Formula, Symmetry, System, Theory, Remark, Result
cubic Y2O3, -, "F_O–Hf_Y complex, charge -2, spin 1, on the Y site with 6 O at a mean 2.28 Å, about C1 symmetry, nucleus: O with 4 Y at 2.21 to 2.32 Å, 2.23 Å from the atom with the most spin", HSE06, -, ¹⁷O Fermi contact term -8.09 MHz; ¹⁷O anisotropic HFCC A_aniso (A∥ = A_iso + 2A_aniso) -1.86 MHz; nuclear quadrupole coupling constant of ¹⁷O 0.94 MHz; asymmetry of the EFG tensor 0.80; Voronoi atomic spin population ρ 0.069 electrons; PAW-sphere s spin population of the atom 0.002 electrons
HfZrO4, Pc, "C on O's site next to W on Hf's site, polar orthorhombic phase, Hf and Zr in alternate (001) planes, charge -1, spin 1/2, on the O site with 1 Hf and 2 Zr at a mean 2.11 Å, about C1 symmetry, nucleus: O with 1 Hf at 2.04 Å, 1 W at 2.09 Å and 1 Zr at 2.11 Å, 2.09 Å from the atom with the most spin", DD-PBE0 on HSE06 geometries, -, ¹⁷O Fermi contact term -1.57 MHz; ¹⁷O anisotropic HFCC A_aniso (A∥ = A_iso + 2A_aniso) -5.23 MHz; nuclear quadrupole coupling constant of ¹⁷O -2.37 MHz; Voronoi atomic spin population ρ 0.051 electrons
m-ZrO2, -, "Si_Zr–O_i complex, charge -1, spin 1/2, about C1 symmetry, nucleus: O with 4 Zr at 2.15 to 2.26 Å and 1 O at 2.37 Å, 3.95 Å from the atom with the most spin", PBEsol on HSE06 geometries, this charge is never the stable one, ¹⁷O Fermi contact term -4.55 MHz; ¹⁷O anisotropic HFCC A_aniso (A∥ = A_iso + 2A_aniso) -3.41 MHz; nuclear quadrupole coupling constant of ¹⁷O 1.14 MHz; Voronoi atomic spin population ρ 0.020 electrons
zircon-type HfSiO4, -, "Ti_Hf–H_i complex, charge 0, spin 1/2, about C1 symmetry, nucleus: O with 1 Si at 1.61 Å, 1 Ti at 2.03 Å and 1 Hf at 2.20 Å, 2.03 Å from the atom with the most spin", DD-PBE0 on HSE06 geometries, -, ¹⁷O Fermi contact term 5.55 MHz; ¹⁷O anisotropic HFCC A_aniso (A∥ = A_iso + 2A_aniso) -2.61 MHz; nuclear quadrupole coupling constant of ¹⁷O 3.15 MHz; Voronoi atomic spin population ρ 0.022 electrons
antiferrodistortive TiSrO3, -, "Mn_Ti, charge 0, spin 3/2, about C1 symmetry, nucleus: O with 1 Mn at 1.86 Å, 1 Ti at 2.07 Å and 4 Sr at 2.68 to 2.76 Å, 1.86 Å from the atom with the most spin, mean of 2 alike", DD-PBE0 on HSE06 geometries, some of the distortion may be the host's own; its structure isn't quite that of the measured centre, ¹⁷O Fermi contact term -0.21 MHz; ¹⁷O anisotropic HFCC A_aniso (A∥ = A_iso + 2A_aniso) 4.19 MHz; nuclear quadrupole coupling constant of ¹⁷O -5.06 MHz; Voronoi atomic spin population ρ 0.037 electrons
corundum (Al2O3), -, "Mo_i, charge +2, spin 1, about S6 symmetry, nucleus: O with 4 Al at 1.86 to 1.99 Å, 3.3 Å from the atom with the most spin, mean of 6 alike", DD-PBE0 on HSE06 geometries, -, ¹⁷O Fermi contact term 0.47 MHz; ¹⁷O anisotropic HFCC A_aniso (A∥ = A_iso + 2A_aniso) -0.23 MHz; nuclear quadrupole coupling constant of ¹⁷O 2.38 MHz; Voronoi atomic spin population ρ 0.001 electrons
periclase (MgO), -, "Sc_Mg–Sc_Mg complex, charge 0, spin 1, about D2h symmetry, nucleus: O with 6 Mg at 2.08 to 2.11 Å, 4.67 Å from the atom with the most spin, mean of 4 alike", DD-PBE0 on HSE06 geometries, -, ¹⁷O Fermi contact term -0.37 MHz; ¹⁷O anisotropic HFCC A_aniso (A∥ = A_iso + 2A_aniso) -0.12 MHz; nuclear quadrupole coupling constant of ¹⁷O 0.16 MHz; Voronoi atomic spin population ρ 0.001 electrons
monoclinic HfO2, -, "Sc_Hf–H_i complex, charge +1, spin 1/2, about C1 symmetry, nucleus: O with 3 Hf at 2.05 to 2.13 Å, 2.72 Å from the atom with the most spin", r2SCAN on HSE06 geometries, in a test radical the isotropic part was over 25% off the all-electron value, ¹⁷O Fermi contact term -8.72 MHz; ¹⁷O anisotropic HFCC A_aniso (A∥ = A_iso + 2A_aniso) -10.3 MHz
alpha-quartz GeO2, P3121, "F on O's site next to Hf on Ge's site, charge 0, spin 1/2, about C1 symmetry, nucleus: O with 2 Ge at 1.74 to 1.75 Å, 3.37 Å from the atom with the most spin", DD-PBE0 on HSE06 geometries, this charge is never the stable one, ¹⁷O Fermi contact term -11.2 MHz; ¹⁷O anisotropic HFCC A_aniso (A∥ = A_iso + 2A_aniso) -1.09 MHz; nuclear quadrupole coupling constant of ¹⁷O -7.23 MHz; Voronoi atomic spin population ρ 0.017 electrons
β-Ga2O3, -, "C_O–Li_Ga complex, charge +1, spin 1/2, on the Ga site with 6 O at a mean 2.00 Å and the O site with 4 Ga at a mean 2.01 Å, about Cs symmetry, nucleus: O with 4 Ga at 1.85 to 2.09 Å, 3.87 Å from the atom with the most spin, mean of 2 alike", DD-PBE0 on HSE06 geometries, this charge is never the stable one, ¹⁷O Fermi contact term -4.29 MHz; ¹⁷O anisotropic HFCC A_aniso (A∥ = A_iso + 2A_aniso) -0.97 MHz; nuclear quadrupole coupling constant of ¹⁷O -2.81 MHz; Voronoi atomic spin population ρ 0.005 electrons
alpha-quartz SiO2, -, "As_Si–Hf_Si complex, charge 0, spin 1/2, about C1 symmetry, nucleus: O with 2 Si at 1.62 to 1.63 Å, 4.23 Å from the atom with the most spin", PBEsol on HSE06 geometries, this charge is never the stable one, ¹⁷O Fermi contact term -3.53 MHz; ¹⁷O anisotropic HFCC A_aniso (A∥ = A_iso + 2A_aniso) -3.35 MHz; nuclear quadrupole coupling constant of ¹⁷O -4.83 MHz; Voronoi atomic spin population ρ 0.019 electrons
hexagonal La2O3, P-3m1, "Ge on La's site next to Ge on La's site, charge -1, spin 1/2, about C1 symmetry, nucleus: O with 4 La at 2.30 to 2.56 Å, part of the defect, 3.38 Å from the atom with the most spin", HSE06, this charge is never the stable one, ¹⁷O Fermi contact term -0.31 MHz; ¹⁷O anisotropic HFCC A_aniso (A∥ = A_iso + 2A_aniso) -0.22 MHz; nuclear quadrupole coupling constant of ¹⁷O -1.09 MHz; asymmetry of the EFG tensor 0.06; Voronoi atomic spin population ρ 0.000 electrons
wurtzite ZnO, P6_3mc, "Mn_Zn, charge 0, spin 5/2, about C3v symmetry, nucleus: O with 4 Zn at 1.97 to 1.98 Å, 4.97 Å from the atom with the most spin, mean of 9 alike", DD-PBE0 on HSE06 geometries, -, ¹⁷O Fermi contact term -0.43 MHz; ¹⁷O anisotropic HFCC A_aniso (A∥ = A_iso + 2A_aniso) -0.11 MHz; nuclear quadrupole coupling constant of ¹⁷O -0.11 MHz; Voronoi atomic spin population ρ 0.001 electrons
ZrSiO4, I41/amd, "P on Si's site next to P on Si's site, charge +1, spin 1/2, about Cs symmetry, nucleus: O with 1 P at 1.52 Å and 2 Zr at 2.27 to 2.34 Å, 2.27 Å from the atom with the most spin", DD-PBE0 on HSE06 geometries, this charge is never the stable one, ¹⁷O Fermi contact term 6.83 MHz; ¹⁷O anisotropic HFCC A_aniso (A∥ = A_iso + 2A_aniso) -0.94 MHz; nuclear quadrupole coupling constant of ¹⁷O -5.32 MHz; Voronoi atomic spin population ρ 0.038 electrons
rutile (TiO2), -, "Ni_Ti, charge +1, spin 1/2, about C1 symmetry, nucleus: O with 3 Ti at 1.89 to 2.05 Å, 2.78 Å from the atom with the most spin, mean of 2 alike", r2SCAN on HSE06 geometries, this charge is never the stable one; the ground state is unsure; in a test radical the isotropic part was over 25% off the all-electron value, ¹⁷O Fermi contact term -5.55 MHz; ¹⁷O anisotropic HFCC A_aniso (A∥ = A_iso + 2A_aniso) -5.07 MHz
rutile SnO2, P4_2/mnm, "Bi_Sn, charge 0, spin 1/2, about D2h symmetry, nucleus: O with 2 Sn at 2.05 Å and 1 Bi at 2.18 Å, 2.18 Å from the atom with the most spin, mean of 4 alike", r2SCAN on HSE06 geometries, in a test radical the isotropic part was over 25% off the all-electron value, ¹⁷O Fermi contact term -74.2 MHz; ¹⁷O anisotropic HFCC A_aniso (A∥ = A_iso + 2A_aniso) -17.5 MHz